DFT results

ilmenite-type SnMnO3, at 12 GPa by PBE0 -> total magnetic moment per atom 0.00 Bohr magnetons per atom
rhombohedral TaPb2CeO6 (R3) by HSEsol -> total magnetic moment per atom 0.10 Bohr magnetons per atom
orthorhombic NiCo5Fe6 (Pmmm) by vdW-DF-cx -> total magnetic moment per atom 2.17 Bohr magnetons per atom
monoclinic ZnMnS2 (Cm) by PW91 -> total magnetic moment per atom 0.00 Bohr magnetons per atom